{"compound": "La3MoN5", "space_group": "I4/mcm", "system": "electrons", "method": "r2SCAN+SOC", "remark": "The undoped crystal's own electrons and holes change the coefficient by 10 μV/K or more up to 10¹⁹ per cm³ at 900 K, and the second set's often at heavier doping and lower temperature too. Those values hang on the gap, and on giving electrons and holes the same relaxation time. r2SCAN usually makes a gap too narrow. HSE06 gives these bands a gap of 1.48 eV", "Seebeck coefficient α for a doping density of 1e+18/cm³ at 900 K [μV K⁻¹]": -92, "Seebeck coefficient α for a doping density of 1e+19/cm³ at 900 K [μV K⁻¹]": -518, "Seebeck coefficient α for a doping density of 1e+20/cm³ at 900 K [μV K⁻¹]": -355, "Seebeck coefficient α for a doping density of 1e+21/cm³ at 900 K [μV K⁻¹]": -163}
{"compound": "TlDyS2", "space_group": "R-3m", "system": "hole-type charge carriers", "method": "HSE06", "Seebeck coefficient α for a doping density of 1e+18/cm³ at 900 K [μV K⁻¹]": 514, "Seebeck coefficient α for a doping density of 1e+19/cm³ at 900 K [μV K⁻¹]": 318, "Seebeck coefficient α for a doping density of 1e+20/cm³ at 900 K [μV K⁻¹]": 144}
{"compound": "Bi2ZnPdO6", "space_group": "R3", "system": "hole-type charge carriers", "method": "r2SCAN+SOC", "remark": "The undoped crystal's own electrons and holes change the coefficient by 10 μV/K or more up to 10¹⁸ per cm³ at 600 K and up to 10¹⁹ at 900 K, and the second set's often at heavier doping and lower temperature too. Those values, of which some even have their sign reversed, hang on the gap, and on giving electrons and holes the same relaxation time. r2SCAN usually makes a gap too narrow. HSE06 gives these bands a gap of 1.74 eV", "Seebeck coefficient α for a doping density of 1e+18/cm³ at 900 K [μV K⁻¹]": -322, "Seebeck coefficient α for a doping density of 1e+19/cm³ at 900 K [μV K⁻¹]": 364, "Seebeck coefficient α for a doping density of 1e+20/cm³ at 900 K [μV K⁻¹]": 444, "Seebeck coefficient α for a doping density of 1e+21/cm³ at 900 K [μV K⁻¹]": 251}
{"compound": "TaVO5", "space_group": "Pnma", "system": "hole-type charge carriers", "method": "HSE06+SOC", "Seebeck coefficient α for a doping density of 1e+18/cm³ at 900 K [μV K⁻¹]": 778, "Seebeck coefficient α for a doping density of 1e+19/cm³ at 900 K [μV K⁻¹]": 580, "Seebeck coefficient α for a doping density of 1e+20/cm³ at 900 K [μV K⁻¹]": 382, "Seebeck coefficient α for a doping density of 1e+21/cm³ at 900 K [μV K⁻¹]": 184}
{"compound": "Mo2Te3Se", "space_group": "P3m1", "system": "conduction-band electrons", "method": "r2SCAN+SOC", "remark": "The undoped crystal's own electrons and holes change the coefficient by 10 μV/K or more up to 10¹⁸ per cm³ at 600 K and up to 10¹⁹ at 900 K, and the second set's often at heavier doping and lower temperature too. Those values hang on the gap, and on giving electrons and holes the same relaxation time. r2SCAN usually makes a gap too narrow. HSE06 gives these bands a gap of 0.94 eV", "Seebeck coefficient α for a doping density of 1e+18/cm³ at 900 K [μV K⁻¹]": -166, "Seebeck coefficient α for a doping density of 1e+19/cm³ at 900 K [μV K⁻¹]": -384, "Seebeck coefficient α for a doping density of 1e+20/cm³ at 900 K [μV K⁻¹]": -324, "Seebeck coefficient α for a doping density of 1e+21/cm³ at 900 K [μV K⁻¹]": -143}
{"compound": "zinc telluride", "space_group": "P63mc", "system": "conduction-band electrons", "method": "r2SCAN+SOC", "Seebeck coefficient α for a doping density of 1e+18/cm³ at 900 K [μV K⁻¹]": -433, "Seebeck coefficient α for a doping density of 1e+19/cm³ at 900 K [μV K⁻¹]": -261, "Seebeck coefficient α for a doping density of 1e+20/cm³ at 900 K [μV K⁻¹]": -182}
{"compound": "Hg2SnSiP4", "space_group": "I-4", "system": "conduction-band electrons", "method": "HSE06+SOC", "Seebeck coefficient α for a doping density of 1e+18/cm³ at 900 K [μV K⁻¹]": -360, "Seebeck coefficient α for a doping density of 1e+19/cm³ at 900 K [μV K⁻¹]": -193, "Seebeck coefficient α for a doping density of 1e+20/cm³ at 900 K [μV K⁻¹]": -130}
{"compound": "CsHS2O7", "space_group": "P-1", "system": "hole-type charge carriers", "method": "HSE06+SOC", "remark": "The holes are so heavy that they may hop rather than move in bands, which the calculation assumes", "Seebeck coefficient α for a doping density of 1e+18/cm³ at 900 K [μV K⁻¹]": 794, "Seebeck coefficient α for a doping density of 1e+19/cm³ at 900 K [μV K⁻¹]": 596, "Seebeck coefficient α for a doping density of 1e+20/cm³ at 900 K [μV K⁻¹]": 397, "Seebeck coefficient α for a doping density of 1e+21/cm³ at 900 K [μV K⁻¹]": 193}
{"compound": "Zn2Sn2Sb3P", "space_group": "C2", "system": "conduction-band electrons", "method": "r2SCAN+SOC", "remark": "The undoped crystal's own electrons and holes change the coefficient by 10 μV/K or more up to 10¹⁹ per cm³ at 600 K and up to 10¹⁹ at 900 K, and the second set's often at heavier doping and lower temperature too. Those values hang on the gap, and on giving electrons and holes the same relaxation time. r2SCAN usually makes a gap too narrow. HSE06 gives these bands a gap of 0.55 eV", "Seebeck coefficient α for a doping density of 1e+18/cm³ at 900 K [μV K⁻¹]": -102, "Seebeck coefficient α for a doping density of 1e+19/cm³ at 900 K [μV K⁻¹]": -209, "Seebeck coefficient α for a doping density of 1e+20/cm³ at 900 K [μV K⁻¹]": -179, "Seebeck coefficient α for a doping density of 1e+21/cm³ at 900 K [μV K⁻¹]": -93}
{"compound": "germanium(IV) selenide", "space_group": "Fdd2", "system": "hole-type charge carriers", "method": "r2SCAN+SOC", "remark": "The holes are so heavy that they may hop rather than move in bands, which the calculation assumes", "Seebeck coefficient α for a doping density of 1e+18/cm³ at 900 K [μV K⁻¹]": 824, "Seebeck coefficient α for a doping density of 1e+19/cm³ at 900 K [μV K⁻¹]": 626, "Seebeck coefficient α for a doping density of 1e+20/cm³ at 900 K [μV K⁻¹]": 428, "Seebeck coefficient α for a doping density of 1e+21/cm³ at 900 K [μV K⁻¹]": 230}
{"compound": "Ag2HgSnTeSe3", "space_group": "Cm", "system": "conduction-band electrons", "method": "r2SCAN+SOC", "remark": "The undoped crystal's own electrons and holes change the coefficient by 10 μV/K or more up to 10¹⁸ per cm³ at 300 K, up to 10¹⁹ at 600 K and up to 10¹⁹ at 900 K, and the second set's often at heavier doping and lower temperature too. Those values hang on the gap, and on giving electrons and holes the same relaxation time. r2SCAN can close a real gap. HSE06 gives these bands a gap of 0.23 eV", "Seebeck coefficient α for a doping density of 1e+18/cm³ at 900 K [μV K⁻¹]": -50, "Seebeck coefficient α for a doping density of 1e+19/cm³ at 900 K [μV K⁻¹]": -75, "Seebeck coefficient α for a doping density of 1e+20/cm³ at 900 K [μV K⁻¹]": -117}
{"compound": "NaScCl4", "space_group": "Pbcn", "system": "conduction-band electrons", "method": "HSE06+SOC", "remark": "The electrons are so heavy that they may hop rather than move in bands, which the calculation assumes", "Seebeck coefficient α for a doping density of 1e+18/cm³ at 900 K [μV K⁻¹]": -824, "Seebeck coefficient α for a doping density of 1e+19/cm³ at 900 K [μV K⁻¹]": -626, "Seebeck coefficient α for a doping density of 1e+20/cm³ at 900 K [μV K⁻¹]": -427, "Seebeck coefficient α for a doping density of 1e+21/cm³ at 900 K [μV K⁻¹]": -227}
{"compound": "thorium titanate", "space_group": "C2/c", "system": "conduction-band electrons", "method": "r2SCAN+SOC", "remark": "The electrons are so heavy that they may hop rather than move in bands, which the calculation assumes", "Seebeck coefficient α for a doping density of 1e+18/cm³ at 900 K [μV K⁻¹]": -862, "Seebeck coefficient α for a doping density of 1e+19/cm³ at 900 K [μV K⁻¹]": -664, "Seebeck coefficient α for a doping density of 1e+20/cm³ at 900 K [μV K⁻¹]": -465, "Seebeck coefficient α for a doping density of 1e+21/cm³ at 900 K [μV K⁻¹]": -268}
{"compound": "Ga4SnSb2Se", "space_group": "I-42m", "system": "holes", "method": "r2SCAN+SOC", "remark": "The undoped crystal's own electrons and holes change the coefficient by 10 μV/K or more up to 10¹⁹ per cm³ at 600 K and up to 10¹⁹ at 900 K, and the second set's often at heavier doping and lower temperature too. Those values, of which some even have their sign reversed, hang on the gap, and on giving electrons and holes the same relaxation time. r2SCAN usually makes a gap too narrow. HSE06 gives these bands a gap of 0.59 eV", "Seebeck coefficient α for a doping density of 1e+18/cm³ at 900 K [μV K⁻¹]": -126, "Seebeck coefficient α for a doping density of 1e+19/cm³ at 900 K [μV K⁻¹]": 128, "Seebeck coefficient α for a doping density of 1e+20/cm³ at 900 K [μV K⁻¹]": 228, "Seebeck coefficient α for a doping density of 1e+21/cm³ at 900 K [μV K⁻¹]": 104}
{"compound": "HgGeS", "space_group": "Pmmn", "system": "holes", "method": "HSE06+SOC", "Seebeck coefficient α for a doping density of 1e+18/cm³ at 900 K [μV K⁻¹]": -10, "Seebeck coefficient α for a doping density of 1e+19/cm³ at 900 K [μV K⁻¹]": -8, "Seebeck coefficient α for a doping density of 1e+20/cm³ at 900 K [μV K⁻¹]": 7, "Seebeck coefficient α for a doping density of 1e+21/cm³ at 900 K [μV K⁻¹]": 41}
{"compound": "In2MoO6", "space_group": "P42/mnm", "system": "electrons", "method": "HSE06+SOC", "Seebeck coefficient α for a doping density of 1e+18/cm³ at 900 K [μV K⁻¹]": -609, "Seebeck coefficient α for a doping density of 1e+19/cm³ at 900 K [μV K⁻¹]": -412, "Seebeck coefficient α for a doping density of 1e+20/cm³ at 900 K [μV K⁻¹]": -223, "Seebeck coefficient α for a doping density of 1e+21/cm³ at 900 K [μV K⁻¹]": -86}